First-principles data

monoclinic Br6 Pb4 Se1 (Cm) was studied in r²SCAN, where its net spin moment equals 0.00 μB/atom.
hexagonal potassium strontium copper bromide (KSr2Cu2Br2) (P-6m2) was studied in r²SCAN, where its density equals 4.06 g/cm³, its atomization energy per atom equals 3.25 eV per atom and its density of states at the Fermi level equals 0.29 per eV per atom.
rhombohedral CsGeBr3 (R3m) was studied in HSE06, where its theoretical smallest direct band-gap energy E_g,dir equals 1.53 eV.
Within r²SCAN, orthorhombic magnesium ruthenium boride (MgRuB) (Fddd) is found to have a density of 5.78 g/cm³, an energy relative to the most stable decomposition products of 23 meV/atom, an atomization energy per atom of 5.01 eV per atom and a density of states at the Fermi level of 0.22 per eV per atom.
orthorhombic calcium rhodium boride (CaRh2B2) (Fddd) was studied in r²SCAN, where its spin polarization of the current (negative for minority spin) equals 0.0 %, its min. plasma freq. over all directions equals 1.81 eV, its maximum directional plasma frequency ω_p,max equals 2.61 eV, its resistivity scaling figure of merit ρ_0 × λ equals 41.9 10⁻¹⁶ Ω m², its product of bulk resistivity and mean free path along the most favourable axis equals 33.2 10⁻¹⁶ Ω m² and its resistivity × electron MFP, worst axis equals 67.3 10⁻¹⁶ Ω m².
Experiment gives BiPO4 (P21/m) a density of 6.323 g/cm³. Within r²SCAN, BiPO4 (I41/amd) is found to have a density of 6.43 g/cm³, an energy relative to the most stable decomposition products of 31 meV/atom and an atomization energy per atom of 4.90 eV per atom.
rhombohedral Ba3 Ge1 H1 N3 (R3m) was studied in HSE06, where its theoretical E_g equals 1.42 eV.
Within r²SCAN+rVV10, NaGaBrCl3 (Cm) is found to have a lowest optical phonon frequency of 56 cm-1, a maximum zone-center phonon frequency with LO-TO splitting of 394 cm-1 and a frequency of Na vibrating in phase with its periodic images of 94 cm-1.
Within r²SCAN, hexagonal intermetallic SrPd3Zn2 (P6/mmm) is found to have a volume of 18.5 Å³ per atom.
NaLi2CaF5 (P4/mmm) was studied in r²SCAN, where its density equals 2.76 g/cm³, its energy relative to the most stable decomposition products equals 79 meV/atom and its atomization energy per atom equals 4.59 eV per atom.
orthorhombic intermetallic Ra2Pt2Ag (Immm) was studied in anisotropic Eliashberg theory in PBEsol, where its T_c (aniso. Eliashberg) equals 0.0 K.
tetragonal potassium lithium telluride (KLiTe) (P4/nmm) was studied in HSE06, where its enthalpy of formation equals -1.21 eV per atom.